Computed values

Formula	Space group	Case	Method	Remark	Result
SiGe (space group F-43m) doped with 7.3×10²⁰ cm⁻³ Cd occupying 3.12% of the Si sublattice	-	ordered alloy, neutral dopants in a periodic supercell, undoped r2SCAN lattice parameters, without SOC	LAK on r²SCAN geometries	not checked against measurements; its carriers are neither clearly free nor bound	shift of the conduction band edge on doping (aligned at the host's cores) 0.068 eV; spectral weight kept by the conduction band edge 97 %; share of the conduction band edge on Cd 0.9 %; spin splitting of the conduction band edge (minority minus majority) 0.013 eV
gas-phase ligand exchange Sc(acac)3 + BH3 → ScH(acac)2 + BH2OC(CH3)(CHC(CH3)(O))	-	acac: acetylacetonate	r²SCAN-D4//ωB97X-D3(BJ)	not checked against measurements	reaction enthalpy at 298 K 73.6 kJ/mol
Al-vacancy defect near the interface of pseudomorphically strained Al₀.₂₅Ga₀.₇₅N on GaN(0001)	-	3.5 Å into Al₀.₂₅Ga₀.₇₅N from interface 2, N-face GaN (000-1) / Al₀.₂₅Ga₀.₇₅N, 4-fold N coordination	HSE06	one site in one model; a metastable level; the defect moves or rebonds away from this site; this method missed its lab check	transition level above valence band of GaN (+3/+2) 0.87 eV; transition level below conduction band of GaN (+3/+2) 2.35 eV; transition level above valence band of Al0.25Ga0.75N (+3/+2) 1.11 eV; transition level below conduction band of Al0.25Ga0.75N (+3/+2) 2.61 eV
amorphous mixed oxide of indium, gallium and zinc in the atomic proportions 1:4:1	-	O atom (bonded to 3 Ga at 1.85 to 1.94 Å), undefected host, quenched structure no. 5	r²SCAN with semicore states	such values missed their lab check; a learned potential made the glass	quadrupole coupling C_Q of ¹⁷O 4.07 MHz
adsorbate-free Si(111) (2×2) surface with adatoms and rest atoms	-	surface Si atom (bonded to 4 Si; 2.1 Å below the adsorbate-free surface's top heavy atom; one of 2 alike) beside reacted HF (split into F (on Si) and H (on Si)), adsorption density 0.65 nm⁻²	PBEsol ΔSCF on r²SCAN+rVV10 geometries	the real surface's full reconstruction is left out; other products may be lower	core-level Si 2p3/2 binding energy (from the vacuum level of the adsorbate-free surface, calibrated to one measured line) 104.09 eV; core-level Si 2p3/2 binding-energy shift (relative to the substrate's own line) -0.14 eV
CaF₂	#225	diffusion of the Na_Ca-V_Ca complex, path: the lowest for long-range travel, charge -3	PBEsol	the pair may not be bound; not checked against measurements	migration barrier 1.87 eV; migration volume (positive if pressure raises the barrier) 10.5 Å³; slope of the migration barrier with tensile biaxial strain in the (001) plane (minimum over orientations) -155 meV/%; slope of the migration barrier with tensile biaxial strain in the (001) plane (maximum over orientations) -4 meV/%; slope of the migration barrier with tensile strain under uniaxial stress along [110] (minimum over orientations) -56 meV/%; slope of the migration barrier with tensile strain under uniaxial stress along [110] (maximum over orientations) 54 meV/%
GaAs	-	substitutional oxygen impurity at the arsenic site neighboring a substitutional selenium impurity at the arsenic site, charge +1, spin 1/2, about Cs symmetry, nucleus: Ga with 2 As at 2.46 Å and 1 Se at 2.58 Å, with the most spin	r²SCAN on HSE06 geometries	this charge is never the stable one	net spin on the atom (in its Voronoi cell) 0.404 electrons
amorphous oxide of Ga and Zn in the atomic ratio 1:5	-	Zn atom (bonded to 4 O; 2.60 Å from the defect) at an O vacancy (charge 0; the missing O was bonded to 2 Ga and 1 Zn; nearest metals Ga at 1.3 Å, Ga at 1.5 Å, Zn at 2.6 Å, Zn at 3.1 Å and Zn at 3.1 Å)	LAK on r²SCAN geometries	such values missed their lab check; a learned potential made the glass	quadrupole coupling C_Q of ⁶⁷Zn -19.9 MHz
initially bare Mo(110), then modified (added N: 10.7 per nm²)	-	recoil ejection of N from the surface, kick along the outward normal to the N atom, which has 3 N-Mo bonds to the surface and lies 0.33 Å below the highest atom, 0.84 nm² cell at 0 K, one trajectory after a recoil of 10.2 eV	r²SCAN molecular dynamics	-	kinetic energy of the N along the normal (at 4.63 fs) 9.07 eV; kinetic energy of the N along the normal (at 9.69 fs) 7.13 eV; kinetic energy of the N along the normal (at 14.42 fs) 5.46 eV; kinetic energy of the N along the normal (at 20.76 fs) 4.09 eV; kinetic energy of the N along the normal (at 27.67 fs) 2.99 eV; kinetic energy of the N along the normal (at 36.48 fs) 1.93 eV
the gas-phase protolysis Mo(NH2)2Cl3 + NH3 → Mo(NH2)3Cl2 + HCl	-	-	ωB97X-D3(BJ)	-	activation entropy at 298 K and 1 bar (from separated reactants, doublet path) -150.9 J/(mol K); zero-point contribution to the activation enthalpy (from separated reactants, doublet path) -6.2 kJ/mol
Si–N bond-breaking reaction in the etching of SiCN by aqueous OH⁻ with N(CH₃)₄⁺, modeled by the Si(CH₃)(NH₂)₂-NHSiH₃ cluster	-	3 extra explicit H2O, [preassociated etchant] = 1 M, associative alternative to the lowest-energy path found	ωB97M-V/C-PCM//B3LYP-D4	this method missed its lab check; ωB97M-V's Si-N barriers are far below those from measured etch rates	Gibbs energy barrier at 25 °C (largest rise from the reactants or any minimum reached first) 104.3 kJ/mol
HfSi2	Cmcm	free-standing 1.48 nm diameter [100] nanowire, 39 atoms per repeat, as Hf13Si26	PBEsol + non-self-consistent spin-orbit coupling on rescaled r²SCAN geometries	partly reconstructed from the ideal cut	density of states at the Fermi level 0.400 states/(eV atom)